Crystal & Symmetry & Theory & Result \\
\hline
CdHf & P4/nmm & r²SCAN & Hf 5d orbital occupancy per atom 3.2; centroid of the occupied Hf 5d PDOS (E_F = 0) -1.77 eV; Cd 4d orbital occupancy per atom 10; centroid of the occupied Cd 4d PDOS (E_F = 0) -9.21 eV \\
Fe3Ta2Ge & P63/mmc & r²SCAN & Ge 4p orbital occupancy per atom 3.2; centroid of the occupied Ge 4p PDOS (E_F = 0) -4.46 eV \\
Cm2Ni2Cu & Immm & r²SCAN & Cu 3d orbital occupancy per atom 9.7; centroid of the occupied Cu 3d PDOS (E_F = 0) -3.13 eV \\
Sn4Cu2Sr3 & C2/m & r²SCAN & Cu 3d orbital occupancy per atom 9.8; centroid of the occupied Cu 3d PDOS (E_F = 0) -2.87 eV; Sn 5s orbital occupancy per atom 1.6; centroid of the occupied Sn 5s PDOS (E_F = 0) -7.28 eV; Sn 5p orbital occupancy per atom 3.5; centroid of the occupied Sn 5p PDOS (E_F = 0) -2.01 eV \\
Ni6Sc12Te & Im-3 & r²SCAN & Te 5p orbital occupancy per atom 4.7; centroid of the occupied Te 5p PDOS (E_F = 0) -4.81 eV \\
FrAlSe2 & C2/c & r2SCAN+rVV10 & Al 3p orbital occupancy per atom 1.7; Se 4p orbital occupancy per atom 4.8; occupied Se 4p band centre relative to the VBM -1.65 eV \\
TiSc2 & C2/m & r²SCAN & Sc 3d orbital occupancy per atom 1.9; centroid of the occupied Sc 3d PDOS (E_F = 0) -0.95 eV; Ti 3d orbital occupancy per atom 2.9; centroid of the occupied Ti 3d PDOS (E_F = 0) -0.85 eV \\
MgMn5CrP6O24 & P1 & r2SCAN+U & O 2p orbital occupancy per atom 5.1; occupied O 2p band centre relative to the VBM -3.67 eV \\
PtPdP & Pnma & r²SCAN & Pd 4d orbital occupancy per atom 9.2; centroid of the occupied Pd 4d PDOS (E_F = 0) -3.44 eV; Pt 5d orbital occupancy per atom 8.8; centroid of the occupied Pt 5d PDOS (E_F = 0) -4.32 eV; P 3p orbital occupancy per atom 3.4; centroid of the occupied P 3p PDOS (E_F = 0) -5.71 eV \\
CdIn2Te4 (cadmium indium telluride) & I-42m & r2SCAN+rVV10 & Cd 4d orbital occupancy per atom 10; occupied Cd 4d band centre relative to the VBM -8.37 eV; In 5s orbital occupancy per atom 1.1; occupied In 5s band centre relative to the VBM -5.94 eV; In 5p orbital occupancy per atom 1.7; Te 5s orbital occupancy per atom 1.8 \\
SnAg2BaF8 & P2/m & r²SCAN & Sn 5p orbital occupancy per atom 0.7; occupied Sn 5p band centre relative to the VBM -5.96 eV; F 2p orbital occupancy per atom 5.7; occupied F 2p band centre relative to the VBM -4.14 eV \\
WHoC2 & Pnma & r²SCAN & Ho 5d orbital occupancy per atom 2.1; W 5d orbital occupancy per atom 4.6; C 2p orbital occupancy per atom 3.2; centroid of the occupied C 2p PDOS (E_F = 0) -3.68 eV \\
PtBaSi4 & C2/m & r²SCAN & Ba 5p orbital occupancy per atom 5.9; centroid of the occupied Ba 5p PDOS (E_F = 0) -13.44 eV; Pt 5d orbital occupancy per atom 9.0; centroid of the occupied Pt 5d PDOS (E_F = 0) -4.27 eV; Si 3p orbital occupancy per atom 2.9; centroid of the occupied Si 3p PDOS (E_F = 0) -4.13 eV \\
Ga9Pt2Ho3 & Immm & r²SCAN & Ga 4p orbital occupancy per atom 2.2; centroid of the occupied Ga 4p PDOS (E_F = 0) -3.77 eV \\
C19H16N2O2S & P-1 & r2SCAN+rVV10 & N 2p orbital occupancy per atom 3.3; occupied N 2p band centre relative to the VBM -5.38 eV; S 3p orbital occupancy per atom 3.9; occupied S 3p band centre relative to the VBM -4.03 eV \\
Au6PtPd5 & Immm & r²SCAN & Pd 4d orbital occupancy per atom 9.4; centroid of the occupied Pd 4d PDOS (E_F = 0) -2.06 eV; Pt 5d orbital occupancy per atom 9.2; centroid of the occupied Pt 5d PDOS (E_F = 0) -2.34 eV; Au 5d orbital occupancy per atom 9.7; centroid of the occupied Au 5d PDOS (E_F = 0) -4.04 eV \\
Pd2Sc2Ge & C2/c & r²SCAN & Ge 4p orbital occupancy per atom 3.3; centroid of the occupied Ge 4p PDOS (E_F = 0) -3.02 eV \\
In3Mg5Ba2 & P-4m2 & r²SCAN & Ba 5p orbital occupancy per atom 6.0; centroid of the occupied Ba 5p PDOS (E_F = 0) -13.93 eV; In 5s orbital occupancy per atom 1.4; centroid of the occupied In 5s PDOS (E_F = 0) -5.48 eV; In 5p orbital occupancy per atom 2.9; centroid of the occupied In 5p PDOS (E_F = 0) -2.01 eV \\
NaTl3U2Te6 & C2/m & r2SCAN+rVV10 & Te 5s orbital occupancy per atom 1.7; centroid of the occupied Te 5s PDOS (E_F = 0) -10.66 eV; Te 5p orbital occupancy per atom 4.4; centroid of the occupied Te 5p PDOS (E_F = 0) -2.15 eV \\
SnLa2O5 & Pnma & r²SCAN & Sn 5p orbital occupancy per atom 0.9; occupied Sn 5p band centre relative to the VBM -3.16 eV; O 2p orbital occupancy per atom 4.9; occupied O 2p band centre relative to the VBM -1.43 eV \\
Rb3K2AtO6 & C2/m & r²SCAN & Rb 4p orbital occupancy per atom 5.9; occupied Rb 4p band centre relative to the VBM -9.95 eV; K 3p orbital occupancy per atom 6.0; occupied K 3p band centre relative to the VBM -11.81 eV; At 6p orbital occupancy per atom 1.6; occupied At 6p band centre relative to the VBM -4.62 eV \\
Mo2O13P3 & P-1 & r2SCAN+U & Mo 4d orbital occupancy per atom 3.4; occupied Mo 4d band centre relative to the VBM -5.19 eV; P 3p orbital occupancy per atom 1.0; occupied P 3p band centre relative to the VBM -6.48 eV; O 2p orbital occupancy per atom 4.9; occupied O 2p band centre relative to the VBM -4.09 eV \\
Cs2AgHg2Br8 & C2/m & r2SCAN+rVV10 & Br 4p orbital occupancy per atom 5.5; centroid of the occupied Br 4p PDOS (E_F = 0) -2.38 eV \\
Ba3Ni6V2O24As4 & P1 & r2SCAN+U & As 4s orbital occupancy per atom 0.5; occupied As 4s band centre relative to the VBM -8.77 eV; As 4p orbital occupancy per atom 1.2; occupied As 4p band centre relative to the VBM -4.94 eV; O 2p orbital occupancy per atom 5.0; occupied O 2p band centre relative to the VBM -2.63 eV \\